DFT results

[TM] Hf2MoSi2 in P4/mbm (remark: doubtful: it includes the strain energy of another functional's geometry): enthalpy of formation = -0.91 eV/atom
[r2SCAN] Cs3FO4S in P-43m: lattice parameter along the a axis = 5.937 Å
[r2SCAN] Sr5NbV3O15 in P3m1 (remark: doubtful): average electron effective mass = 1.78 m₀
[PBEsol] ilmenite CdO3Sn in R-3, Ir_Cd, 1 in 8: substitution energy = 3.56 eV
[PBEsol] CdSnAsP in I212121: cell volume per atom = 26.3 A^3/atom
[PBEsol] La2Mg3Sr in P4/mmm: DOS near EF (about ±0.2 eV) = 0.887 states/eV per atom, Hill shear modulus = 18.57 GPa, E_VRH = 46.15 GPa, elastic stiffness c11 = 40.68 GPa, elastic stiffness c12 = 25.84 GPa, elastic stiffness c13 = 23.77 GPa
[r2SCAN] Zr5Sb3Se in P63/mcm, P substituting for Sb, 1 in 12: DOS near EF (about ±0.4 eV) = 0.558 states/eV per atom
[AM05] Ca5Mg in P-6m2, (11-20) surface plane, 7.6 Å film (remark: doubtful): DOS near EF (about ±0.2 eV) = 0.741 states/eV per atom
[r2SCAN] SSeSnZn, Cd_Zn in a sheet, 1 in 9 (remark: doubtful): E_vac − E_CBM = 3.85 eV
[r2SCAN] CrLaSe3 in Pnma, (010) surface plane, 3.9 Å film: E_vac − E_CBM = 5.09 eV
[r²SCAN-L] Li5CuO4 in C2/m, neutral Li vacancy (site 2 of 3), 40-atom cell: total magnetic moment per cell = 1 μB, maximum local spin moment = 0.164 μB
[LDA] B2V3 in P4/mbm, Co_V (12-fold site), 1 in 18: DOS near EF (about ±0.4 eV) = 0.472 states/eV per atom, degree of spin polarisation around EF = -0.99 %, total magnetic moment per cell = 1.091 μB, maximum local spin moment = 0.666 μB